Simulation summary

A surface Al atom (bonded to 3 O, and to Cl of the adsorbate; 0.2 Å below the adsorbate-free surface's top heavy atom) beside reacted HfCl4 (split into Cl3Hf (on Al and O) and Cl (on Al)) on bare a-Al2O3 (θ = 0.90 nm⁻²) was studied in r2SCAN ΔSCF on r2SCAN+rVV10 geometries (remark: its lab check passed, but had no case like this; one small patch, and a learned potential made the glass; other products may be lower), where its E_B(Al 2p3/2) − E_B(substrate Al 2p3/2) equals 0.54 eV, its Al 2p3/2 CLS in the initial-state approximation, relative to the substrate peak equals 0.41 eV and its final-state component of the Al 2p3/2 CLS (referenced to the substrate line) equals 0.13 eV.